First-principles data

Ta in Im-3m, interstitial Pd by RPBE on r2SCAN geometries (remark: not checked against measurements) -> heat of solution of Pd from bulk palladium 3.27 eV
gaseous NbF5(thf), name: pentafluoro(tetrahydrofuran)niobium by G0W0@ωB97X-D3(BJ)//ωB97X-D3(BJ) (remark: not checked against measurements) -> vertical ionization energy from occupied level 19 (counted from the HOMO, degenerate levels as one) 20.9 eV, vertical ionization energy from occupied level 20 (counted from the HOMO, degenerate levels as one) 21.0 eV, vertical ionization energy from occupied level 21 (counted from the HOMO, degenerate levels as one) 25.0 eV, vertical ionization energy from occupied level 22 (counted from the HOMO, degenerate levels as one) 26.2 eV, vertical ionization energy from occupied level 23 (counted from the HOMO, degenerate levels as one) 33.3 eV, vertical ionization energy from occupied level 24 (counted from the HOMO, degenerate levels as one) 35.0 eV
SiCl3CH3 on (010)-oriented NiSi with a mixed Ni/Si terminating layer (crystal axes chosen so that b < a < c) by detailed balance with unit sticking on optB88-vdW//rev-vdW-DF2 (remark: the same calculation in rev-vdW-DF2 missed its lab check on binding energies) -> log10 of the rate constant for desorption in s⁻¹ at 200 °C 11.0, log10 of the rate constant for desorption in s⁻¹ at 300 °C 11.8, log10 of the rate constant for desorption in s⁻¹ at 400 °C 12.3
zinc-blende SiGe in F-43m, Ag on Si's site, an ordered alloy, charge 0, spin 1/2, about Cs symmetry, nucleus: Si with 4 Ge at 2.38 to 2.40 Å, 4.67 Å from the atom with the most spin, mean of 2 alike by DD-PBE0 on HSE06 geometries (remark: not the lowest state that a search found; not HSE06's ground state; may be spin-contaminated; sensitive to the k-mesh; rough, as it's sensitive to the k-mesh; the isotropic part lacks core polarization) -> Fermi-contact hyperfine coupling a for silicon-29 -10.1 MHz, axial component b of the ²⁹Si hyperfine tensor (A∥ = a + 2b) -3.51 MHz
NH3-assisted hydrolysis of the Ge–H bond in GeH3-H in aqueous solution, reactants plus 3 explicit H2O, etchant conc. 1 M, direct non-adduct route by LC-ωPBE-D3(BJ)/SMD//B3LYP-D4 (remark: this method missed its lab check; the change with temperature is unreliable; ωB97M-V's barriers for Ge and SiGe are far above those from measured etch rates) -> log10 of the reaction rate per bond in 1/s from the Eyring equation at 80 °C with 1 M etchant -10.6
beta-Ga2O3, complex formed by a beryllium-for-gallium substitution and a beryllium-for-gallium substitution, charge -1, spin 1/2, on the Ga site with 4 O at a mean 1.84 Å and the Ga site with 4 O at a mean 1.84 Å, about Cs symmetry, nucleus: O with 1 Be at 1.64 Å and 2 Ga at 1.90 to 1.93 Å, 2.7 Å from the atom with the most spin, mean of 2 alike by HSE06 -> smallest-magnitude principal value of the ¹⁷O hyperfine tensor 1.43 MHz, ¹⁷O HFC principal value A_ii (second largest in magnitude) 1.51 MHz, ¹⁷O HFC principal value A_ii (greatest in magnitude) -10.4 MHz, A_iso^core(¹⁷O) 3.07 MHz
the reaction CH3OH* → CH3O* + H* on Ir(211) precovered with 1.6 acac per nm², 1.82 nm² cell, acac: acetylacetonate by harmonic transition-state theory on r2SCAN+rVV10//rev-vdW-DF2 (remark: the same calculation in rev-vdW-DF2 missed its lab check on clean surfaces' barriers; the layer has a lower arrangement that the search missed; the barrier may be too high, as the path starts above the reactants' lowest state; the search may have missed a lower arrangement of the layer; any barrier to entering the layer is left out) -> log10 of the reactive sticking probability at 300 °C, assuming no blocking by the layer -0.3
amorphous InGaZnO4 with a surface OH density of 6.9 nm⁻², band of the Si-O stretch of O bonded to Ga and Si (mixed with the Ga-O stretch of O bonded to Ga and Si; one mode per cell) at the reacting site before the step O-H* + O-SiMe2(NMe2)* → (O)2SiMe2* + HNMe2 (earlier: SiMe2(NMe2)2 binds at O-H and loses NMe2 as HNMe2), cell area 1.2 nm² by PBEsol (remark: such values missed their lab check in r2SCAN+rVV10; one small patch, and a learned potential made the glass) -> harmonic vibrational frequency 988 cm-1
h-BN in P63/mmc, B on N's site next to O on N's site, at the measured lattice, charge 0, spin 1/2, about C1 symmetry, nucleus: B with 2 N at 1.45 Å and 1 B at 1.58 Å, 1.58 Å from the atom with the most spin by HSE06 (remark: in a test radical the isotropic part was over 25% off the all-electron value) -> ¹¹B Fermi contact term A_iso -15.1 MHz, b(¹¹B) (A∥ = a + 2b) 4.07 MHz
hydroxylated m-HfO2(001) (7.6 μ-OH per nm²), band of the O-H stretch of OH bonded to two Hf (one mode per cell) at the reacting site after the step O-H* + MoO2Cl2 → O-MoO2Cl* + HCl, cell area 1.1 nm² by r2SCAN+rVV10 (remark: such values missed their lab check in r2SCAN+rVV10; the product may have lower forms) -> harmonic vibrational frequency 3833 cm-1, anharmonic wavenumber ν̃_anh (Morse approximation) 3646 cm-1, harmonic frequency ω of the deuterated analog (D for H) 2791 cm-1
ordered Mg0.5Zn0.5O in Pmc21, interstitial gold atom, chemically ordered alloy by HSE06 (remark: a lower state may be missing; a further charge may be stable; this method missed its lab check) -> lowest stable defect charge state 0.00 e
aqueous-phase [Sn(HSO4)(SO4)(OH)(H2O)3], octahedral, singlet, ligand bound by 2 sulfuryl O, protonated at sulfuryl O; ligand, in any protonation state: sulfate by ωB97M-V/SMD//B3LYP-D4 with no outer waters -> q_IAO(Sn) 2.02 e, Σq_IAO over the SO4 ligand -1.37 e, intrinsic atomic orbital charge on the hydrogen sulfate ligand -0.75 e, mean IAO partial charge on the H₂O ligands 0.20 e, hydroxide ligand IAO charge -0.50 e, IAO partial charge of the most positively charged hydrogen atom 0.461 e
aqueous cleavage of the Si-H bond of Si(CH3)3-H (a cluster model of hydrogen-rich SiC or SiCO) by HF, reactants plus 3 explicit H2O, etchant conc. 1 M, direct non-adduct route by ωB97M-V/SMD//B3LYP-D4 (remark: this method missed its lab check) -> electronic part (gas phase) of the Gibbs activation barrier at 25 °C 119.9 kJ/mol, implicit-solvent correction to the activation free energy at 25 °C -43.8 kJ/mol, zero-point correction to the Gibbs free energy barrier at 25 °C 0.7 kJ/mol, thermal enthalpy contribution to ΔG‡ at 25 °C -1.7 kJ/mol, -TΔS term in the Gibbs free energy barrier at 25 °C 52.4 kJ/mol
wurtzite GaN in P63mc, complex formed by the nitrogen self-interstitial and a boron-for-gallium substitution, charge +1, Cs symmetry, local vibrational mode: the 7th highest of 8, shared by the defect's B and N, in a phonon gap by r²SCAN -> kinetic energy fraction of the mode localized on a Ga neighbor at 2.08 Å from the defect N 0.03, angle of the mode eigenvector to the crystallographic c axis at the defect's nitrogen atom 10 deg
amorphous In-Zn oxide (In:Zn = 2:1), O atom (bonded to 2 In and 2 Zn; 3.95 Å from the defect) at an O vacancy holding one H (charge -1; as H on metal; the missing O was bonded to 3 In and 1 Zn; nearest metals In at 1.8 Å, In at 2.3 Å, Zn at 2.7 Å, In at 3.7 Å and In at 3.8 Å) by LAK on r2SCAN geometries (remark: such values missed their lab check; a learned potential made the glass; it may ionize in a larger cell; metals trap two of the electrons, and in HSE06 such forms are almost never as stable as charge +1; the sign means little, as η is near 1) -> electric quadrupole coupling constant C_Q of the O-17 nucleus 0.91 MHz
(111) face of bare silver, ordered monolayer of the amine C18H39N (R-NH2 → RNH2*, R = octadecyl), 1-molecule cell, 4.63 molecules/nm² by rev-vdW-DF2 (remark: not checked against measurements) -> grafting energy per molecule from the vapour onto the ungrafted surface (favourable when negative) -1.88 eV, monolayer formation energy per unit area from the uncoated surface and the gas (negative if favourable) -8.7 eV/nm², Φ_bare 4.77 eV
Mo3Si in Pm-3n, manganese diffusion by exchange with a vacancy, occupying the Mo lattice site, associated with a missing Mo atom by optB86b-vdW on r2SCAN geometries -> transition-state manganese magnetic moment 0 μ_B
La_Si near the a-La2O3/a-SiO2 interface, d = 6.1 Å from interface 1 into a-SiO2, local coordination 4 × O by HSE06 (remark: one site in one model; shallow levels aren't counted) -> stable charge state q for any E_F in the a-La2O3 gap -1 e
hexagonal La2O3 in P-3m1, complex formed by an yttrium-for-lanthanum substitution and an yttrium-for-lanthanum substitution, charge 0, atom: Y with 7 O at 2.24 to 2.74 Å, part of the defect by PBEsol ΔSCF on r2SCAN geometries (remark: such values missed their lab check, which had only other elements) -> Y 3d core-level binding energy shift relative to substitutional Y on the La site in charge state 0 -0.03 eV
amorphous form of GaF3, ligand transfer F* + SiCl2(CH3)2 → Cl* + SiFCl(CH3)2, which hands Cl to a top Ga atom (originally bonded to 5 F), 1.39 nm² surface cell by rev-vdW-DF2//r2SCAN+rVV10 (remark: r2SCAN+rVV10 missed its lab check on barriers; one site of one small amorphous model) -> ΔE‡ relative to the adsorbed state 0.30 eV, transition state energy with respect to the separated reactants -0.24 eV, reverse activation barrier relative to the adsorbed products 0.85 eV
Mg and Zr co-doped wurtzite AlN (16.7% and 16.7% of cation sites, respectively), (0001) film, +1% biaxial strain, one Al32Mg8Zr8N48 SQS, lowest-barrier unconstrained switching path found, 48 f.u. by PBEsol (remark: not checked against measurements) -> energy barrier for polarization reversal 54.2 meV per formula unit
alpha-Al2O3 in R-3c, complex formed by a zirconium-for-aluminum substitution and a silicon-for-aluminum substitution, charge +1, spin 1/2, about C1 symmetry, nucleus: Al with 6 O at 1.84 to 1.98 Å, 3.66 Å from the atom with the most spin by r2SCAN on HSE06 geometries (remark: this charge is never the stable one; the isotropic part lacks core polarization) -> isotropic ²⁷Al HFCC 11.2 MHz, ²⁷Al anisotropic hyperfine constant b (A∥ = a + 2b) 0.75 MHz
Li and Al co-doped wurtzite ZnO (25% and 25% of cation sites, respectively), stress-free, single Zn24Li12Al12O48 special quasirandom structure, collective polarization reversal through the hexagonal-BN-like intermediate by r²SCAN (remark: not checked against measurements) -> energy barrier for polarization reversal 68.3 meV per formula unit, energy of the switched state referenced to the as-built state, dopants staying on the same sites 1.3 meV per formula unit, P_sp (half the switching charge along c) 85.4 μC cm⁻²
reaction Hf(N(CH3)2)(Cp)* → Hf(Cp)* + N(CH3)2* on Hf/N-terminated HfN(100) by harmonic transition-state theory on r2SCAN+rVV10//rev-vdW-DF2 (remark: the same calculation in rev-vdW-DF2 missed its lab check on barriers) -> log10 of the forward rate coefficient in s⁻¹ at 200 °C -4.9, log10 of the forward rate coefficient in s⁻¹ at 300 °C -1.7, log10 of the forward rate coefficient in s⁻¹ at 400 °C 0.5, log10 of the reverse rate coefficient in s⁻¹ per surface site at 300 °C, for unit coverages of the reacting species 5.8